Calculated properties

Crystal  Case  Functional  Remark  Result
amorphous InGaZnO4  O atom (neighbours Ga at 1.83 Å (which has 4 O), In at 2.07 Å (6 O), In at 2.13 Å (6 O)), defect-free, quenched sample 8, rearranged to a lower form, 1 eV broadening, energy scale calibrated to ZnO's measured peak  r²SCAN with a full core hole  not checked against measurements; a learned potential made the glass  O K-edge absorption intensity at the top of peak 1 of 3 (as a cross section) 0.77 Mb; absolute height of the 2nd of 3 peaks in the oxygen K-edge absorption spectrum 0.79 Mb; absolute height of the 3rd of 3 oxygen K-edge absorption peaks 0.91 Mb
amorphous mixed oxide of indium, gallium and zinc in the atomic proportions 4:2:3  O atom (neighbours Ga at 1.90 Å (which has 3 O), In at 2.07 Å (5 O), In at 2.33 Å (6 O), In at 2.40 Å (5 O); 2.42 Å from the defect) at an O vacancy (charge 0; the missing O was bonded to 2 In and 1 Ga; nearest metals Ga at 1.6 Å, In at 1.8 Å, In at 1.9 Å, In at 3.1 Å and Ga at 3.3 Å), broadened by 1 eV, energy scale aligned to the experimental peak of ZnO  r²SCAN with a full core hole  not checked against measurements; a learned potential made the glass  O K-edge absorption intensity at the top of peak 1 of 3 (as a cross section) 1.05 Mb; absolute height of the 2nd of 3 peaks in the oxygen K-edge absorption spectrum 0.98 Mb; absolute height of the 3rd of 3 oxygen K-edge absorption peaks 0.35 Mb
amorphous mixed oxide of indium, gallium and zinc in the atomic proportions 3:1:2  mean spectrum of 8 random O atoms, non-defective cell, melt-quench realization 2, spectrum broadened by 1 eV, photon energies calibrated using the experimental ZnO peak  r²SCAN with a full core hole  not checked against measurements; a learned potential made the glass  O K-edge absorption intensity at the top of peak 1 of 2 (as a cross section) 0.97 Mb; absolute height of the 2nd of 2 peaks in the oxygen K-edge absorption spectrum 0.82 Mb
In-Zn-O in the amorphous phase (In:Zn at. ratio 1:1)  O atom (neighbours Zn at 1.93 Å (which has 4 O), Zn at 1.94 Å (4 O), Zn at 1.97 Å (4 O)), non-defective cell, melt-quench realization 1, spectrum broadened by 1 eV, photon energies calibrated using the experimental ZnO peak  r²SCAN with half a core hole  not checked against measurements; a learned potential made the glass  O K-edge absorption intensity at the top of peak 1 of 3 (as a cross section) 1.14 Mb; absolute height of the 2nd of 3 peaks in the oxygen K-edge absorption spectrum 0.75 Mb; absolute height of the 3rd of 3 oxygen K-edge absorption peaks 0.62 Mb